{"formula": "ordered HfSn₀.₅Ge₀.₅O₄", "sg": "C2/m, no. 12", "xc": "PBEsol", "mean bond length between the Sn site and its 8 nearest neighbours [Å]": 2.233}